cobalt cluster (n = 6) on a monolayer MoSe2 support (lowest-energy geometry found, no chemical reaction with the support) was studied in rev-vdW-DF2 (remark: the same calculation in r2SCAN+rVV10 missed its lab check; a cluster changed between flat and heaped in this method; the flat form isn't level), where its binding energy per atom against isolated adatoms (positive if bound) equals 0.84 eV, its energy per atom relative to the bulk metal equals 2.00 eV and its binding energy per atom against free atoms (positive if bound) equals 3.17 eV.

Within HSE06 on r2SCAN geometries (VASP), substitutional Ge on the P site at the (111) intrinsic stacking fault in GaP [F-43m, cubic] (charge state -1) (remark: not checked against measurements; uncertain by about 0.005 eV from the potential step across the fault) is found to have a segregation energy (on the site nearest the fault plane, negative if bound, from the side of the polar fault on which the guest's energy is lower) of -0.003 eV and a segregation energy (on the lowest site near the fault, negative if bound, from the side of the polar fault on which the guest's energy is lower) of -0.005 eV.

Within r2SCAN+rVV10, lanthanum-doped wurtzite GaN (16.7% of cation sites) ((0001) epitaxial film, +1% biaxial strain, alloy modeled by one Ga40La8N48 SQS) is found to have a volume per cation site of 25.66 Å³, a c/a ratio of 1.582, a mean internal parameter u of 0.3831 and a mean in-plane stress (positive if tensile) of 3.1 GPa.

a single gas-phase pair of neutral Ag and Os atoms (most stable electronic state found, E = 0 for the dissociated atoms) was studied in scalar-relativistic Hartree-Fock (remark: not checked against measurements; lacks spin-orbit coupling, which matters here), where its interaction energy (1.8 Å apart) equals 9.763 eV, its interaction energy (2 Å apart) equals 4.303 eV, its interaction energy (2.2 Å apart) equals 1.763 eV and its interaction energy (2.4 Å apart) equals 0.550 eV.

gaseous InH2F was studied in RPBE//r2SCAN+rVV10 (remark: only r2SCAN+rVV10 has a lab check's verdict), where its dimerisation energy (per dimer, negative if bound) equals -1.49 eV.

An O atom (of a hydroxyl; neighbours Ga at 1.94 Å (which has 4 O), Zn at 2.25 Å (4 O), In at 2.27 Å (5 O); H at 0.974 Å; 0.97 Å from the defect) at interstitial H (charge -1; as a hydroxyl; nearest metals Ga at 2.5 Å, In at 2.8 Å, Zn at 2.8 Å, Zn at 3.2 Å and Ga at 3.3 Å) in amorphous In-Ga-Zn oxide (In:Ga:Zn = 3:1:2) was studied in HSE06 on r2SCAN geometries (remark: such values missed their lab check; a learned potential made the glass; it may ionize in a larger cell; metals trap two of the electrons, and in HSE06 such forms are almost never as stable as charge +1), where its quadrupole coupling C_Q of ¹⁷O equals -6.07 MHz and its field-gradient asymmetry η equals 0.50.

the gas-phase reaction [CaCl2]2 → 2 CaCl2 was studied in a collision-limit estimate on ωB97M-V//PBE0-D3(BJ) (remark: not checked against measurements), where its log10 of an upper bound on the high-pressure rate constant in s⁻¹ (200 °C) equals -6.3, its log10 of an upper bound on the high-pressure rate constant in s⁻¹ (300 °C) equals -2.2 and its log10 of an upper bound on the high-pressure rate constant in s⁻¹ (400 °C) equals 0.7.

H3PO4-assisted hydrolysis of the Si–N bond in the SiCN cluster model Si(CH2SiH3)(OH)2-NHSiH3 in aqueous solution (3 added explicit waters, c(etchant) = 1 mol/L, along the associative path) was studied in LC-ωPBE-D3(BJ)/SMD//B3LYP-D4 (remark: this method missed its lab check; ωB97M-V's Si-N barriers are far below those from measured etch rates), where its Gibbs energy barrier at 25 °C (largest rise from the reactants or any minimum reached first) equals 42.4 kJ/mol and its log10 of the Eyring rate per bond in s⁻¹ (25 °C, 1 mol/L of etchant) equals 5.4.

gaseous Zr(NH2)3⁻ (singlet, anion of: triamidozirconium) was studied in r2SCAN-D4//ωB97X-D3(BJ), where its electronic energy of the triplet relative to the singlet equals 0.36 eV.

Within r2SCAN+rVV10, polar orthorhombic (Pca21) ZrO2 with 12.5% Ge on the cation sites, the dopants filling adjacent cation planes in turn, normal to the a axis (uniform switching with interconversion of polar and spacer layers, Zr28Ge4O64 supercell, no external stress) (remark: not checked against measurements) is found to have a switching barrier of 25.1 meV per formula unit, an energy of the reversed state relative to the start, with the dopants left in place of 2.3 meV per formula unit and a spontaneous polarization (half the charge switched along c) of 37.3 μC/cm².

Within DFT-LDA, a 0°-aligned CdBr2-on-InSe heterobilayer with AbbA-BcA stacking order (stacking sequence read from the bottom up, capital letters denote anions, lattice-matched by strain) (remark: not checked against measurements) is found to have an interlayer spacing between the facing atomic planes of 2.994 Å, an electrostatic potential step (vacuum above minus below) of 79.9 mV, an interlayer shear mode of rigid layers of 13.2 cm-1 and an interlayer breathing mode of rigid layers of 25.6 cm-1.

CH3CCH3_ads → CH3CCH2_ads + H_ads on silicon-terminated NiSi2(111) was studied in harmonic transition-state theory on optB88-vdW//rev-vdW-DF2 (remark: the same calculation in rev-vdW-DF2 missed its lab check on barriers), where its log10 of the forward rate constant in s⁻¹ (200 °C) equals 10.4, its log10 of the forward rate constant in s⁻¹ (300 °C) equals 11.0, its log10 of the forward rate constant in s⁻¹ (400 °C) equals 11.4 and its log10 of the backward rate constant in s⁻¹ (300 °C, per site at unit coverages) equals 6.6.

MoO2Br2 adsorbed on a full inhibitor layer of bis(dimethylamino)dimethylsilane (bound by SiMe2(NMe2)2 + H* → SiC4H12N* + C2H7N; 2.1 per nm²) on a-SiO2 slab with 4.1 surface OH per nm² (1.45 nm² supercell, gas pressure 10 Pa) was studied in transition-state theory on r2SCAN+rVV10 (remark: not checked against measurements; one patch of a glass that a learned potential made; the slab has a lower form; with estimated vibrations), where its log10 of the equilibrium fractional coverage by the intact molecule, ignoring reactions (400 °C) equals -7.8.

the adsorbed Si(CH3)3(OC(CH3)(CHC(CH3)(O))) species on the (0001) facet of Co was studied in rev-vdW-DF2 (remark: this method missed its lab check), where its adsorption energy (negative if bound) equals -1.94 eV and its formation energy (against CH4(g), H2O(g), SiH4(g) and H2(g)) equals 3.77 eV.

A Zn atom (bonded to 4 O; to 5 O without the defect; 3.04 Å from the defect) at an O vacancy holding two H (charge 0; as two H on metals; the missing O was bonded to 1 In, 1 Ga and 2 Zn; nearest metals Ga at 1.9 Å, Zn at 2.1 Å, Zn at 3.1 Å, In at 3.3 Å and In at 3.4 Å) in a-InGaZnO4 model prepared by cooling at 270 K/ps was studied in LAK on r2SCAN geometries (remark: such values missed their lab check; a learned potential made the glass; includes a lasting rearrangement of the glass), where its quadrupole coupling C_Q of ⁶⁷Zn equals 6.3 MHz.

Within DD-PBE0, interstitial H in amorphous In-Ga oxide (In:Ga = 2:1) (mean over samples, Fermi level at the conduction band minimum, against ½H2) (remark: a learned potential made the glass; the activation energy is too high, to judge by measurements) is found to have a lowest formation energy plus long-range migration barrier (charge +1) of 0.42 eV.